First-principles data

Pb$_6$S$_3$SeTe$_2$ in C2/m, monoclinic, +1% biaxial strain in the (100) plane; DFT-PBE (remark: doubtful); harmonic mean of the directional hole effective masses: 0.152 m_0
WMoSe$_2$Te$_2$ in P3m1, trigonal, -1.5% biaxial strain in the (0001) plane; PBE+rVV10L; harmonic mean of the directional hole effective masses: 1.202 m_0
HfSiC$_2$ in P6$_3$mc, hexagonal; DFT-PBE; harmonic mean of the directional hole effective masses: 0.429 m_0
InAlO$_3$ in R3c, rhombohedral, +4.5% biaxial strain in the (0001) plane, other dimensions held; DFT-PBE; harmonic mean of the directional hole effective masses: 2.785 m_0; total energy per atom referenced to zero strain: 57.71 meV per atom; mean in-plane stress σ$_∥$ (positive = tensile): 18.02 GPa